Simulation summary

1. aluminum nitride, Co replacing Al, charge -1, spin 3/2, about C3v symmetry, nucleus: Al with 4 N at 1.86 to 1.90 Å, 3.07 Å from the atom with the most spin, mean of 3 alike: HSE06 (remark: the isotropic part lacks core polarization) smallest-magnitude principal value of the ²⁷Al hyperfine tensor 0.16 MHz, ²⁷Al principal hyperfine constant Aii (middle in magnitude) 0.43 MHz, principal ²⁷Al hyperfine coupling of largest magnitude 2.23 MHz
2. alpha-aluminium oxide (space group R-3c), Cl replacing O neighboring Zr replacing Al, charge +1, spin 1/2, about C1 symmetry, nucleus: Al with 6 O at 1.80 to 1.99 Å, 3.18 Å from the atom with the most spin: HSE06 (remark: the isotropic part lacks core polarization) smallest-magnitude principal value of the ²⁷Al hyperfine tensor 13.7 MHz, ²⁷Al principal hyperfine constant Aii (middle in magnitude) 14.7 MHz, principal ²⁷Al hyperfine coupling of largest magnitude 16.6 MHz